Bi₂MgK₂Rb₂ in R3̄m, keeping the Rb₂K₂CdBi₂ lattice by r2SCAN meta-GGA → ⟨dNN⟩ 3.265 Å, average Mg-site bond length (2 nearest neighbors) 2.712 Å
CdGaFe₆ in P4/mmm by DFT (PBEsol) → frequency of the lowest Γ-point optical mode (negative values denote imaginary frequencies) 123.9 cm^-1
GeCO₄ in I4̄ by optB86b-vdW → formation energy -1.42 eV atom⁻¹
Pt₄ZrHfTi₂La₂ in C222 by DFT (PBEsol) → formation energy -0.84 eV atom⁻¹
C₈H₁₈As₂O₄ in C2/m, at 1 gigapascals by HSE06+BSE → electron–hole binding energy of the lowest direct excitonic state 3.323 eV, first bright exciton energy EX 4.313 eV
Al₅Pt₂Ir₃ in P4/mmm, +2% isotropic strain within the (001) plane by vdW-DF-C09 → N(E) within ~0.2 eV of EF 0.282 states/eV per atom
RbSrSb in P63/mmc by DFT (PBEsol) → harmonic average of the effective mass of holes over crystal directions 0.137 m_e, shear modulus (VRH average) 17.92 GPa, Young's modulus E in the Hill approximation 43.63 GPa, c11 52.07 GPa, c12 19.22 GPa
Fe₆NbTi₅ in Immm by v2-sregTM → N(E) within ~0.4 eV of EF 0.655 states/eV per atom, spin polarization near the Fermi level 22.42 %, maximum local spin moment 0.160 Bohr magnetons